{"formula": "Sr4GeSeCl2", "sg": "P2/m", "xc": "hybrid DFT (HSE06)", "calculated band gap [eV]": 0.46}
{"formula": "K2NiF4-type Sr2RuO4", "xc": "PBEsol+DMFT", "calculated band gap [eV]": 0.00}
{"formula": "La3Zn4Si2", "sg": "P-62m, hexagonal", "xc": "r²SCAN+SOC", "calculated band gap [eV]": 0.00}
{"formula": "Hf3B2", "sg": "P4/mbm", "case": "on the lattice of Ta3B2", "xc": "DFT-PBEsol", "calculated band gap [eV]": 0.00}